- Lu₂Ge₂Te₇ in C2/m: PBEsol mean Lu-site bond distance (CN = 6) 3.001 Å
- ordered LuInSe₀.₅S₂.₅ in Cm: HSE06+D3 mean Lu-site bond distance (CN = 6) 2.718 Å
- ordered LuP₀.₂₅As₀.₂₅Sb₀.₅ in P2/m: r2SCAN mean Lu-site bond distance (CN = 6) 2.923 Å
- Lu₂ZrTaN₄ in P2/m: r2SCAN mean Lu-site bond distance (CN = 6) 2.341 Å